triclinic CaGe2O5, Va_Ca | r2SCAN with HSE06 band edges | emission width at 300 K (electron capture at charge -1) 0.67 eV
CaCu3Ir4O12 (Im-3), Cu and Ir on each other's sites, charge: 0 | r2SCAN | energy to exchange two nearby atoms 0.89 eV